Relaxed structures from a DFT study of Bi on Ge's site next to interstitial F in Ge (Fd-3m); at the measured lattice

They can include metastable forms, forms that only their symmetry keeps from distorting, and reference structures, such as a clean host or a free molecule. Many lattices were held, and may come from another functional. Learned potentials proposed many of the starting structures, and made any amorphous part.

A supercell with the defect (1 Bi, 1 F and 215 Ge atoms), relaxed in r2SCAN:
217
Lattice="-16.9712 0.0001 0 -0.0001 16.9732 0 0 0 -16.9735" pbc="T T T"
Bi -4.861 6.454 -16.355
Ge -16.251 0.695 -16.267
Ge -10.618 0.696 -16.263
Ge -4.95 0.694 -16.266
Ge -13.437 3.534 -16.265
Ge -2.094 3.498 -16.262
Ge -16.257 6.373 -16.274
Ge -10.62 6.364 -16.266
Ge -13.432 9.198 -16.26
Ge -7.817 9.221 -16.261
Ge -10.619 12.035 -16.267
Ge -4.943 12.03 -16.274
Ge -16.229 12.058 -16.254
Ge -13.425 14.862 -16.266
Ge -7.78 14.85 -16.265
Ge -2.118 14.855 -16.26
Ge -7.819 3.496 -16.247
Ge -2.053 9.262 -16.199
Ge -12.025 2.119 -14.852
Ge -6.365 2.104 -14.851
Ge -9.21 4.949 -14.851
Ge -14.85 4.954 -14.856
Ge -6.361 13.437 -14.855
Ge -9.195 16.263 -14.852
Ge -0.686 2.098 -14.845
Ge -12.022 7.784 -14.847
Ge -0.692 7.773 -14.832
Ge -14.84 10.619 -14.846
Ge -9.216 10.629 -14.845
Ge -3.542 10.623 -14.832
Ge -12.026 13.445 -14.849
Ge -0.696 13.447 -14.846
Ge -14.842 16.262 -14.849
Ge -3.531 16.265 -14.847
Ge -3.455 4.839 -14.741
Ge -6.476 7.86 -14.74
Ge -13.436 0.705 -13.434
Ge -7.785 0.698 -13.431
Ge -2.119 0.7 -13.429
Ge -16.258 3.534 -13.435
Ge -10.616 3.529 -13.431
Ge -4.97 3.496 -13.397
Ge -7.819 6.345 -13.397
Ge -13.437 6.364 -13.436
Ge -2.094 6.36 -13.4
Ge -16.252 9.196 -13.426
Ge -10.614 9.196 -13.429
Ge -4.955 9.221 -13.399
Ge -13.43 12.024 -13.428
Ge -7.781 12.028 -13.435
Ge -2.119 12.035 -13.426
Ge -16.263 14.857 -13.429
Ge -10.61 14.851 -13.434
Ge -4.951 14.85 -13.436
Ge -14.845 2.121 -12.022
Ge -9.194 2.12 -12.021
Ge -3.533 2.101 -12.003
Ge -6.365 4.949 -12.005
Ge -0.687 4.944 -12
Ge -12.025 4.95 -12.021
Ge -14.839 7.782 -12.016
Ge -9.213 7.782 -12.003
Ge -3.537 7.778 -12.012
Ge -12.019 10.614 -12.017
Ge -6.371 10.629 -12
Ge -0.704 10.611 -12.021
Ge -14.847 13.44 -12.022
Ge -9.194 13.442 -12.022
Ge -3.534 13.448 -12.016
Ge -12.021 16.267 -12.022
Ge -6.364 16.263 -12.021
Ge -0.702 16.268 -12.017
Ge -16.261 0.706 -10.607
Ge -10.61 0.704 -10.606
Ge -4.953 0.696 -10.597
Ge -13.436 3.533 -10.606
Ge -7.785 3.529 -10.6
Ge -2.119 3.528 -10.602
Ge -16.251 6.366 -10.596
Ge -10.618 6.362 -10.597
Ge -4.951 6.364 -10.596
Ge -13.431 9.197 -10.605
Ge -7.786 9.196 -10.602
Ge -2.119 9.196 -10.604
Ge -16.262 12.025 -10.607
Ge -10.608 12.026 -10.607
Ge -4.949 12.036 -10.596
Ge -13.436 14.851 -10.607
Ge -7.782 14.851 -10.606
Ge -2.119 14.856 -10.605
Ge -12.021 2.121 -9.194
Ge -6.364 2.119 -9.191
Ge -0.702 2.116 -9.196
Ge -14.842 4.948 -9.189
Ge -3.531 4.946 -9.193
Ge -9.195 4.95 -9.191
Ge -12.02 7.783 -9.195
Ge -6.369 7.784 -9.193
Ge -0.702 7.781 -9.193
Ge -14.844 10.612 -9.199
Ge -9.198 10.614 -9.196
Ge -3.534 10.614 -9.193
Ge -12.021 13.44 -9.194
Ge -6.367 13.445 -9.189
Ge -0.704 13.443 -9.198
Ge -14.848 16.266 -9.194
Ge -9.194 16.266 -9.194
Ge -3.532 16.267 -9.195
Ge -13.436 0.705 -7.779
Ge -7.782 0.705 -7.779
Ge -2.119 0.704 -7.785
Ge -16.263 3.527 -7.785
Ge -10.61 3.533 -7.779
Ge -4.951 3.534 -7.778
Ge -13.425 6.365 -7.79
Ge -7.781 6.364 -7.778
Ge -2.118 6.358 -7.783
Ge -16.254 9.196 -7.785
Ge -10.61 9.197 -7.785
Ge -4.957 9.197 -7.783
Ge -13.437 12.025 -7.779
Ge -7.787 12.024 -7.785
Ge -2.119 12.032 -7.785
Ge -16.262 14.851 -7.779
Ge -10.609 14.851 -7.779
Ge -4.95 14.862 -7.79
Ge -14.847 2.121 -6.368
Ge -9.194 2.121 -6.37
Ge -3.534 2.115 -6.376
Ge -12.026 4.948 -6.373
Ge -0.696 4.944 -6.375
Ge -6.361 4.954 -6.365
Ge -14.83 7.778 -6.385
Ge -9.2 7.782 -6.376
Ge -3.529 7.786 -6.383
Ge -12.017 10.612 -6.371
Ge -6.37 10.619 -6.375
Ge -0.703 10.613 -6.383
Ge -14.852 13.435 -6.363
Ge -9.194 13.439 -6.367
Ge -3.537 13.457 -6.385
Ge -12.021 16.266 -6.367
Ge -6.367 16.261 -6.373
Ge -0.704 16.27 -6.371
Ge -16.262 0.706 -4.953
Ge -10.608 0.706 -4.954
Ge -4.949 0.695 -4.964
Ge -13.43 3.527 -4.952
Ge -7.781 3.534 -4.956
Ge -2.119 3.525 -4.963
Ge -16.229 6.353 -4.985
Ge -10.619 6.366 -4.964
Ge -4.943 6.372 -4.958
Ge -13.43 9.196 -4.961
Ge -7.79 9.196 -4.963
Ge -2.117 9.199 -4.978
Ge -10.609 12.025 -4.953
Ge -4.962 12.057 -4.985
Ge -13.436 14.851 -4.953
Ge -7.787 14.857 -4.952
Ge -2.119 14.857 -4.96
Ge -16.267 12.02 -4.948
Ge -6.371 2.098 -3.557
Ge -9.216 4.944 -3.557
Ge -3.542 4.93 -3.551
Ge -6.384 7.773 -3.551
Ge -0.655 7.773 -3.588
Ge -3.542 10.66 -3.588
Ge -12.019 2.116 -3.542
Ge -0.704 2.12 -3.539
Ge -14.84 4.945 -3.547
Ge -12.023 7.781 -3.542
Ge -14.832 10.613 -3.541
Ge -9.195 10.611 -3.539
Ge -12.017 13.443 -3.54
Ge -6.37 13.447 -3.547
Ge -0.703 13.455 -3.541
Ge -14.844 16.271 -3.54
Ge -9.198 16.268 -3.542
Ge -3.534 16.265 -3.542
Ge -2.053 6.297 -2.19
Ge -5.018 9.262 -2.19
Ge -13.43 0.704 -2.125
Ge -7.786 0.7 -2.124
Ge -2.119 0.702 -2.124
Ge -16.252 3.525 -2.124
Ge -10.614 3.528 -2.124
Ge -4.955 3.498 -2.149
Ge -13.432 6.358 -2.126
Ge -7.817 6.36 -2.149
Ge -16.237 9.199 -2.127
Ge -10.612 9.196 -2.124
F -2.12 9.195 -2.124
Ge -13.43 12.033 -2.124
Ge -7.79 12.035 -2.124
Ge -2.117 12.05 -2.127
Ge -16.254 14.857 -2.124
Ge -10.61 14.857 -2.125
Ge -4.957 14.855 -2.126
Ge -3.242 8.073 -1.001
Ge -6.475 4.839 -0.788
Ge -14.839 2.115 -0.71
Ge -9.213 2.102 -0.71
Ge -3.537 2.111 -0.706
Ge -12.022 4.945 -0.712
Ge -0.692 4.93 -0.701
Ge -14.832 7.786 -0.714
Ge -9.203 7.778 -0.706
Ge -12.023 10.614 -0.709
Ge -6.384 10.623 -0.701
Ge -0.655 10.661 -0.701
Ge -9.2 13.448 -0.709
Ge -14.83 13.457 -0.706
Ge -3.529 13.455 -0.714
Ge -12.02 16.267 -0.711
Ge -6.369 16.265 -0.712
Ge -0.702 16.265 -0.709
